ZrN(100)-supported Pd_5 cluster (bare support), lowest-energy structure found, unreacted with the surface
functional: DFT-PBEsol
remark: the same calculation in r2SCAN+rVV10 missed its lab check
Eb/n relative to isolated adatoms (positive = attractive): 0.66 eV
E_(N−1) + E1 − EN (adsorbed clusters and isolated adatom): 1.09 eV
E_form per atom (vs. bulk metal): 0.45 eV
mean adsorption energy per atom relative to free atoms (positive = exothermic): 3.99 eV
binding energy relative to separate adsorbed clusters of 3 and 2 atoms (positive if bound): 1.38 eV

a-InGaZnO (In:Ga:Zn = 1:2:1), O atom (bonded to 2 Ga and 1 Zn; 3.19 Å from the defect) at an O vacancy (charge +2; the missing O was bonded to 1 In and 2 Ga; nearest metals Ga at 2.1 Å, Ga at 2.3 Å, In at 3.2 Å, In at 3.4 Å and Ga at 3.5 Å)
functional: DFT-r2SCAN
remark: not checked against measurements; a learned potential made the glass; the structure isn't a minimum in HSE06; includes a lasting rearrangement of the glass; without the cell's charged background, about 0.2 eV higher per unit of positive charge; with the core hole its sign may differ
ΔEB(O 1s, initial state) with respect to the pristine-film O average: -0.26 eV
initial-state contribution to the O 1s binding energy shift, referenced to the same atom with no defect present: 0.07 eV

surface-bound CH₃C(CH₃)NCHCH on aluminum-terminated NiAl(100)
functional: RPBE//rev-vdW-DF2
remark: the same calculation in rev-vdW-DF2 missed its lab check
formation energy referenced to gas-phase CH₄, NH₃ and H₂: 5.02 eV

low quartz (silica), complex of silicon-site germanium and the copper interstitial, charge +1, atom: Ge with 4 O at 1.71 to 1.79 Å, part of the defect
functional: HSE06 ΔSCF on r2SCAN geometries
remark: such values missed their lab check
Ge 2p binding energy minus that of germanium substituting for silicon in charge state 0: 1.22 eV

4H-silicon carbide, complex of carbon-site fluorine and silicon-site germanium, ground-state configuration in each charge state
functional: DD-r2SCAN
remark: not checked against measurements
lowest eigenvalue of the elastic dipole tensor in charge state 0 (positive for lattice expansion): -3.5 eV
intermediate principal elastic dipole component, charge 0 (sign convention: positive = expansive): 16.2 eV
largest principal value of the elastic dipole tensor in charge state 0 (positive for lattice expansion): 24.4 eV

a-InGaZnO (In:Ga:Zn = 2:1:2), Zn atom (bonded to 5 O at 2.01 to 2.16 Å), defect-free quenched configuration #5
functional: LAK on r2SCAN geometries
remark: such values missed their lab check; a learned potential made the glass
zinc-67 quadrupolar coupling C_Q: 17.4 MHz

P2O5-SiO2 glass with an atomic ratio Si:P of 8:1 (model composition Si₃₂P₄O₇₄), reaction P=O + HCl → P(Cl)-OH of one molecule with one P=O bond, for a typical P=O bond of 1.45 Å, d(P–O) = 1.45, 1.55, 1.55, 1.59 Å at the attacked P, doubly bonded O coordinated to 1 P
functional: r2SCAN+rVV10
remark: this method missed its lab check on reaction energies; the glass is a bond-switching model
ΔGr (T = 25 °C, pi = 1 bar for every gas): 1.52 eV
ΔGr (T = 400 °C, pi = 1 bar for every gas): 2.12 eV
ΔGr (T = 900 °C, pi = 1 bar for every gas): 2.90 eV

monoclinic HfO₂ (1̄11) slab, initially bare and then modified by exchanging O for 2 F (10.7 per nm²), recoil ejection of HfF2 from the surface, 10.88 eV recoil of HfF₂ as a whole along the outward surface normal, 4 Hf-F bonds to the surface, Hf 1.63 Å below the highest atom, 1.31 nm² cell, 0 K, single trajectory, departing fragment = kicked atoms plus any ligands still attached, minus any atoms that broke away
functional: r2SCAN molecular dynamics
remark: may be off, as the trajectory didn't conserve energy well
force opposing the fragment's departure at 179.97 fs: 0.20 eV/Å

Os (P63/mmc), F trapped at a vacancy
functional: PBEsol on rescaled r2SCAN geometries
remark: not checked against measurements
base-10 logarithm of the number of vacancies per host atom needed to bind half of the fluorine atoms at 100 °C: -76.1
base-10 logarithm of the number of vacancies per host atom needed to bind half of the fluorine atoms at 400 °C: -42.5
base-10 logarithm of the number of vacancies per host atom needed to bind half of the fluorine atoms at 800 °C: -26.9

otherwise clean AlAs(110), reaction In(CH3)2* → InCH3* + CH3* (decomposition of an adsorbed fragment; the group's CH3 moves to a surface Al atom that is three or more bonds from its site, and its In atom bonds to a surface As atom that is two bonds from its site) at two bonded surface atoms (Al-CH3 and As-In(CH3)2), 1.36 nm² cell
functional: rev-vdW-DF2//r2SCAN+rVV10
remark: r2SCAN+rVV10 missed its lab check on barriers
activation barrier: 0.18 eV
reverse activation barrier Ea(rev): 0.16 eV

wurtzite gallium nitride (P6₃mc, No. 186), gallium-site sodium, charge -2, C3v symmetry, local vibrational mode: the 4th highest of 7, mostly of atoms other than the defect's Na, 2-fold degenerate
functional: DFT-r2SCAN
remark: may lie within the host's longitudinal optical band
highest single-atom kinetic energy fraction of the mode among 3 N neighbors at 2.19 Å from the defect Na atom: 0.20
mode kinetic energy fraction on N at 2.19 Å from the defect Na atom (2nd highest value among 3 such neighbors): 0.20
normalized kinetic energy distribution (KED) weight in the mode for a neighboring N atom 2.20 Å away from the defect's Na: 0.20
proportion of the vibrational mode's kinetic energy carried by an N neighbour 2.19 Å away from the Na of the defect (3rd greatest share of 3 such neighbours): 0.14

gaseous Y(OOH)Cl2
functional: ωB97X-D3(BJ)
permanent dipole moment: 2.78 D

free-standing (101)-oriented anatase TiO₂ film (I41/amd, 6 cation layers thick), bare 2×1 supercell of 39 Å² with 1 Ge substituting for Ti, dopants in cation layer 2 from the surface
functional: r2SCAN+rVV10
remark: not checked against measurements
mean change on doping in the bond vectors of cation layer 1, counted from the face near the dopants: 0.03 angstrom
mean change on doping in the bond vectors of cation layer 2, counted from the face near the dopants: 0.05 angstrom
mean change on doping in the bond vectors of cation layer 3, counted from the face near the dopants: 0.03 angstrom
mean change on doping in the bond vectors of cation layer 4, counted from the face near the dopants: 0.01 angstrom
mean change on doping in the bond vectors of cation layer 5, counted from the face near the dopants: 0.01 angstrom
mean change on doping in the bond vectors of cation layer 6, counted from the face near the dopants: 0.00 angstrom

hydroxylated monoclinic ZrO₂(1̄11) surface (4.5 bridging OH/nm²), surface O atom (bonded to 3 Zr, and to W of the adsorbate; 0.8 Å below the adsorbate-free surface's top heavy atom) beside intact adsorbed WF6, coverage 0.75 × 10¹⁴ cm⁻²
functional: HSE06 ΔSCF on r2SCAN+rVV10 geometries
remark: its lab check passed, but had no case like this; a bond of the surface opens
O 1s binding energy (referenced to the vacuum level of the adsorbate-free surface, calibrated to one measured line): 535.64 eV
O 1s BE shift from the substrate signal: 1.00 eV

transition state for the gas-phase ligand-exchange reaction TaH₂Br₃ + AlH₃ → TaH₃Br₂ + AlH₂Br, step 1 of 2 on the singlet surface
functional: ωB97X-D3(BJ)
imaginary frequency magnitude: 174 cm^-1
bond length d_Ta–Al of the additional bond between the two reacting species: 2.84 angstrom
Ta-Al Mayer bond order (extra bond between the reactants): 0.38
bond length d_H–Al of the additional bond between the two reacting species: 1.86 angstrom
H-Al Mayer bond order (extra bond between the reactants): 0.26
total Hirshfeld charge of the reactant 1 fragment: 0.04 e

reaction SiI* + H* → HI* + Si* on Si-terminated TaSi2(10-12) precovered with 7.9 Si per nm², 1.53 nm² surface supercell
functional: harmonic transition-state theory on r2SCAN+rVV10//rev-vdW-DF2
remark: the same calculation in rev-vdW-DF2 missed its lab check on clean surfaces' barriers
log10 of the site-normalized backward rate constant in s⁻¹ at unit coverages, 300 °C: 11.8

Ge(110) terminated with one H per outermost Ge atom, etch step (*Ge)(*GeH)2GeI + I(g) → (*GeH)2GeI2 + *Ge• (I• breaking the Ge-Ge back bond), surface unit cell of 1.36 nm²
functional: r2SCAN+rVV10
ΔE_ZPE for the barrier measured from the adsorbed state: -0.01 eV

a-InGaZnO (In:Ga:Zn = 2:3:1), Zn atom (bonded to 4 O; 2.91 Å from the defect) at an O vacancy holding one H (charge -1; as H on metal; the missing O was bonded to 2 In and 1 Ga; nearest metals In at 1.6 Å, Ga at 2.4 Å, In at 2.4 Å, Ga at 2.8 Å and Zn at 3.1 Å)
functional: DFT-r2SCAN
remark: such values missed their lab check; a learned potential made the glass; metals trap two of the electrons, and in HSE06 such forms are almost never as stable as charge +1
zinc-67 quadrupolar coupling C_Q: 11.3 MHz
electric field gradient asymmetry parameter: 0.28

a-InZnO (In:Zn = 1:1), O atom (bonded to 3 In and 1 Zn; 2.88 Å from the defect) at interstitial H (charge -1; as a hydroxyl; nearest metals In at 2.5 Å, In at 2.5 Å, In at 2.7 Å, Zn at 2.8 Å and In at 2.9 Å)
functional: HSE06 on r2SCAN geometries
remark: such values missed their lab check; a learned potential made the glass; it may ionize in a larger cell; metals trap two of the electrons, and in HSE06 such forms are almost never as stable as charge +1; the sign means little, as η is near 1
C_Q(¹⁷O): 3.76 MHz

ZB indium phosphide, complex of indium-site tin and a vacant phosphorus site, ground-state configuration in each charge state
functional: DFT-HSE06
remark: it may have changed its form
Ev-referenced +2/0 charge-state transition energy at -2% biaxial strain in the (001) plane, most favourable orientation: 0.513 eV

a regular Si-Si bond with added Cl near the interface of SiO2 on Si(001) (model 3), 1.6 Å into the Si from interface 1
functional: DFT-HSE06
remark: one site in one model; the passivant doesn't stay bonded at the defect; the defect moves or rebonds away from this site; its depth differs with its charge; this method missed its lab check
isotropic part of the 29Si hyperfine tensor at the atom with the largest spin, charge state 0: -248.5 MHz

a-GaZnO (Ga:Zn = 1:5), Zn atom (bonded to 4 O; 3.00 Å from the defect) at an O vacancy holding two H (charge 0; as two H on metals; the missing O was bonded to 4 Zn; nearest metals Zn at 2.0 Å, Zn at 2.1 Å, Zn at 2.4 Å, Zn at 2.8 Å and Zn at 2.9 Å)
functional: LAK on r2SCAN geometries
remark: such values missed their lab check; a learned potential made the glass; includes a lasting rearrangement of the glass; the sign means little, as η is near 1
zinc-67 quadrupolar coupling C_Q: 12.6 MHz

zinc-blende cadmium telluride (F4̄3m, No. 216), cadmium-site molybdenum, spin state with total moment 3 μB for defect charge +1 and 4 μB for defect charge 0
functional: HISS
remark: such barriers missed their lab check, and real ones can be far lower
Marcus-theory energy barrier to electron capture, initial charge +1: 0.34 eV
Marcus activation energy for hole capture by the defect in charge state 0: 0.19 eV

amorphous In-Ga-Zn oxide (In:Ga:Zn = 3:1:1), O atom (of those within 4 Å) whose 1s level changes most at an O vacancy holding two H (charge 0)
functional: LAK on r2SCAN geometries
remark: such values missed their lab check; a learned potential made the glass; some sites aren't minima in HSE06; some sites include a lasting rearrangement of the glass
¹⁷O NMR quadrupolar coupling magnitude abs(C_Q), averaged over 8 sites: 3.45 MHz
minimum absolute nuclear quadrupole coupling constant C_Q of oxygen-17 among 8 sites: 2.19 MHz
unsigned ¹⁷O QCC (C_Q), max. over 8 sites: 5.36 MHz
1σ spread in the magnitude of C_Q(¹⁷O) across 8 sites: 1.13 MHz